First-principles data

Compound & Space group & Case & Method & Remark & Result \\
\hline
substitutional F at the O site in a-InGaZnO with In:Ga:Zn = 1:4:1 & - & fourfold oxygen site, bonds before substitution 1.82, 2.03 and 2.18 Å to Ga and 2.34 Å to In, ε$_F$ at the CBM, ½F$_2$ and ½O$_2$ as references & DFT (r2SCAN) & a learned potential made the glass; not checked against measurements; one site in one model & formation energy (charge +1) -0.38 eV; formation energy (charge -1) 0.44 eV \\
the gas-phase ion-pair formation e⁻ + PH(NEt2)2 → PH(NEt2)⁻ + NEt2⁺ (rearranged) + e⁻ & - & - & ωB97M-V//ωB97X-D3(BJ) & not checked against measurements & thermochemical threshold energy at 0 K 7.17 eV \\
cleavage of the W–O bond by aqueous HF$_2$⁻ in the WO$_2$(OH)-OWO$_2$OH cluster model of WO$_3$ & - & with 6 extra explicit water molecules and 1 M etchant, route where the new group first attaches to the metal & PBE0-D3(BJ)/SMD//B3LYP-D4 & this method missed its lab check; the change with temperature is unreliable; the metal has fewer neighbors than in many solids, so may react far more easily than its film; the metal may hold too few waters; ωB97M-V's barriers on metals are below measured ones; forms with a further bridge, which can be much lower, were left out & log10 of the Eyring rate per bond in s⁻¹ (80 °C, 1 mol/L of etchant) 4.6 \\
hydroxylated monoclinic HfO$_2$($\bar{1}$11) surface (2.3 terminal OH/nm², 2.3 bridging OH/nm²) & - & Cl atom (bonded to Nb; Cl-Nb 2.32 Å; one of 2 alike) of intact adsorbed NbCl5, areal coverage of 0.76 per square nanometer & r2SCAN ΔSCF on r2SCAN+rVV10 geometries & its lab check passed, but had no case like this; a bond of the surface opens & core-level Cl 2p3/2 binding energy (from the vacuum level of the adsorbate-free surface, calibrated to one measured line) 204.00 eV \\
bare tetragonal SrTiO3(001), SrO-ended & - & ordered monolayer of the sulfonic acid C6H6O3S (R-SO3H → RSO3* + H*, R = phenyl, H* on a surface anion), areal density 2.2 nm⁻², 2-molecule supercell & r2SCAN+rVV10 on rev-vdW-DF2 geometries & not checked against measurements & reaction energy per molecule (from the uncoated surface and the gas, negative if favourable) -3.47 eV \\
cubic calcium fluoride & - & native F interstitial paired with a Na substitutional on Ca, charge 0, Cs symmetry, local vibrational mode: the highest of 3, an asymmetric F-F-F stretch & DFT (r2SCAN) & the structure may be metastable in r2SCAN; the structure changed as it relaxed & share of the mode's kinetic energy (on the defect's F) 0.53; share of the mode's kinetic energy (on an F 1.69 Å from the defect's F) 0.25; share of the mode's kinetic energy (on an F 1.76 Å from the defect's F) 0.14; angle of the motion from a ⟨100⟩ direction (for the defect's F) 2 degrees \\
amorphous Ga-Zn mixed oxide with a molar Ga-to-Zn ratio of 1:2 & - & O atom (neighbours Ga at 1.89 Å (which has 4 O), Ga at 1.92 Å (4 O), Zn at 2.04 Å (4 O), Zn at 2.06 Å (4 O)), quenched structure 3, no defects, broadening of 1 eV, energy axis shifted so the ZnO peak matches experiment & LAK with a full core hole on r2SCAN geometries & such values missed their lab check; a learned potential made the glass & onset of the O K-edge absorption (where the cross-section reaches 0.25 Mb) 533.09 eV; centroid of the O K-edge absorption (over 528 to 548 eV) 538.65 eV; peak energy of the O K-edge absorption (the only peak) 536.0 eV \\
anatase-type TiO$_2$–HfO$_2$ superlattice with (100) stacking & - & 3/1 superlattice, fully relaxed, space group P21/m, axes of the ideal anatase cell & PBEsol on r2SCAN+rVV10 geometries & this method missed its lab check & optical permittivity along a 6.21; optical permittivity along b 6.00; optical permittivity along c 5.62 \\
unimolecular decomposition of the isolated Cr(C$_6$H$_6$)(CO)$_3$ cation to Cr(CO)$_3$ + C$_6$H$_6$⁺ & - & - & ωB97M-V//ωB97X-D3(BJ) & not checked against measurements; the double hybrid and the other functionals disagree; far from the other functionals; a ground state's spin is unsure & dissociation energy at 0 K 5.06 eV \\
gas-phase reaction AlMeCl2(NH2Me) → AlMeCl2 + MeNH2 & - & - & ωB97M-V//PBE0-D3(BJ) & this method missed its lab check & Gibbs energy of reaction at 700 K and 1 bar 31 kJ/mol \\
gallium nitride & - & interstitial Li atom paired with a Cd substitutional on Ga, charge 0, atom: N with 3 Ga at 1.93 to 1.95 Å, 1 Li at 1.95 Å and 1 Cd at 2.25 Å, 1.9 Å from the defect & HSE06 ΔSCF on r2SCAN geometries & such values missed their lab check & core-level N 1s binding-energy shift (relative to the perfect crystal) -0.35 eV \\
adsorbate-free Au(111) & - & adsorbed product of the step H2 → H* + H* (H2 dissociates at a bond to H), areal coverage of 0.86 per square nanometer & r2SCAN on r2SCAN+rVV10 geometries & the real surface's full reconstruction is left out; the product may have lower forms & work function with the adsorbate 5.19 eV \\
4H-SiC & P63mc & Be on Si's site next to Ti on Si's site, 4H polytype, charge -1, spin 1/2, on the hexagonal site of Si and the quasi-cubic site of Si, about C1 symmetry, nucleus: Si with 4 C at 1.86 to 1.90 Å, 1.86 Å from the atom with the most spin, the highest in isotropic coupling's size of 3 such & PBEsol on HSE06 geometries & - & net spin on the atom (in its Voronoi cell) 0.009 electrons \\
Al$_3$O$_3$N glass & - & reaction Al-O + H2 → Al-H + H-O of one molecule with one Al-O bond, attack at Al bearing 2 O and 2 N, one 1.79 Å bond chosen as representative, leaving O attached to 3 Al with its other bonds 119° and 139° from it & transition-state theory on r2SCAN+rVV10 & not checked against measurements; a learned potential made the glass; other bonds change too; may be several orders of magnitude too high; the search is unsure in glasses with a metal; includes the molecule's move from another atom, where it may react more easily; rough, as the saddle's unstable mode wasn't resolved; the attacked bond doesn't fully break; no tunnelling or back reaction & log10 of the rate constant in s⁻¹ (once the molecule is beside the bond, 25 °C) -14.4 \\
monoclinic zirconium dioxide & - & Ir substitutional on Zr, charge -2, spin 1/2, about C1 symmetry, nucleus: O with 3 Zr at 2.05 to 2.14 Å, 3.11 Å from the atom with the most spin & r2SCAN on HSE06 geometries & this charge is never the stable one & quadrupole coupling eQVzz/h of ¹⁷O -0.82 MHz; net spin on the atom (in its Voronoi cell) 0.005 electrons \\
a 5-atom Zn cluster on bare rutile TiO2(110) & - & lowest form found, unreacted with the surface & rev-vdW-DF2 & the same calculation in r2SCAN+rVV10 missed its lab check; depends on the slab's thickness; the flat form isn't level & binding energy per atom against isolated adatoms (positive if bound) 0.35 eV; energy to detach one atom as an isolated adatom 0.18 eV; energy per atom relative to the bulk metal 0.46 eV; binding energy per atom against free atoms (positive if bound) 0.64 eV; energy to split into adsorbed clusters of 3 and 2 atoms 0.14 eV \\
GaSb (F-43m) with Te on 6.25% of the Sb sites (1.1×10²¹ cm⁻³) & - & periodic array of neutral dopants, at the undoped r2SCAN+rVV10 lattice, no spin-orbit coupling & LAK on r2SCAN geometries & not checked against measurements & band velocity relative to the undoped band's (corrected for the array's band folding, at the Fermi surface) 0.98; spectral weight kept by the unfolded band (at the Fermi surface) 93 %; share of the band on Te (at the Fermi surface) 5.7 %; share of the band on the replaced atom before doping (at the Fermi surface) 3.3 % \\
single Nb adatom at an A step (with a square microfacet) of Re(0001) & - & - & transition-state theory on PBEsol with r2SCAN+rVV10's prefactor & the same calculation in r2SCAN+rVV10 missed its lab check on barriers; the prefactor is assumed, and may be tenfold off & rate per path of descending the step by exchange (25 °C) 180 s⁻¹; rate per path of descending the step by exchange (100 °C) 19000 s⁻¹; rate per path of descending the step by exchange (250 °C) 4.1e+06 s⁻¹; rate per path of descending the step by exchange (400 °C) 8e+07 s⁻¹ \\
SiH3 adsorbed on Ru(10-15) precovered with 8.9 O per nm² & - & 1.35 nm² cell & rev-vdW-DF2 & the layer rearranges into a higher form than its reference, and a lower one may exist; the search may have missed a lower arrangement of the layer & shortest bond from adsorbate Si to surface Ru 2.43 Å; shortest bond from adsorbate H to surface Ru 1.71 Å; longest Si-H bond length within the adsorbate 1.74 Å \\
substitutional F at the O site in low-density amorphous InGaZnO$_4$ (ρ = 5.53 g/cm³) & - & site: O, original coordination: 4 In (2.13, 2.16, 2.22, 2.34 Å) & DD-PBE0 & a learned potential made the glass; not checked against measurements; one site in one model & Fermi level, counted upwards from the conduction band minimum, at which the ion takes two electrons and parts into a neutral O vacancy and a distant ion (charge +1) -0.25 eV \\
amorphous SiO$_2$ with a surface OH density of 4.1 nm⁻² & - & etch step (*O)2SiF2 + H2O(g) + H2O(g) → (*O)SiF2(OH) + *OH + H2O(g) (H2O breaking the Si-O back bond, with a second H2O as the proton's relay; once the site has reacted with 1 HF), Si site, starting coordination 2 F (1.57, 1.58 Å) + 2 O (1.60, 1.61 Å), rupture of the 1.61 Å bond, lateral cell area 1.45 nm² & transition-state theory on r2SCAN+rVV10 & this method missed its lab check on barriers; a higher saddle may lie on the way; one patch of a glass that a learned potential made; one site of one small amorphous model; the surface is metastable, as it has a lower form & log10 of the rate constant of crossing the barrier in s⁻¹ (from the adsorbed state, 25 °C) -3.0; log10 of the rate constant of crossing the barrier in s⁻¹ (from the adsorbed state, 250 °C) 2.8 \\
substitutional P on the Si site near the Si(001) surface covered with SiO$_2$ & - & located in Si, interface 1 at a distance of 2.7 Å & HISS & one site in one model; includes a wider rearrangement of the stack; the same calculation in HSE06 missed its lab check & transition level above valence band of Si (+1/0) 0.73 eV \\
the aqueous cleavage of the Si-N bond of Si(NH2)3-NHSiH3 (a cluster model of silicon nitride) by HF with H3PO4 & - & 3 further explicit waters, etchant at 1 mol/L, its parts already together, associative path & ωB97M-V/SMD//B3LYP-D4 & this method missed its lab check & electronic energy of the fourth transition state relative to the separated reactants (H transfer) -202.9 kJ/mol; electronic energy of the fifth transition state relative to the separated reactants (Si-N breaks) -170.0 kJ/mol \\
6-atom Cu cluster on Cl-covered Si(100)-(2×1), each dimer atom bearing one Cl & - & putative global minimum, unreacted with the surface & DFT (PBEsol) & the same calculation in r2SCAN+rVV10 missed its lab check; an atom lies within the surface; includes the cost of raising sunken adatoms to the surface; a larger cell may hold a lower, longer shape; rests on an intact structure that is metastable against reacting with the surface & binding energy per atom against isolated adatoms (positive if bound) 0.38 eV; energy to detach one atom as an isolated adatom 0.44 eV \\